DFT results

When Co_Hf in baddeleyite-type hafnium dioxide (net spin 2 μB at charge +1 and 3 μB at charge 0, in a metastable form at charge 0) is calculated with DFT-r2SCAN (remark: the same atoms are lower as another defect; the spin is unsure; a lower electronic state was found; the host also self-traps holes; such energies were too low in their lab check), the vertical photoionization energy for hole emission from charge state +1 is 1.51 eV.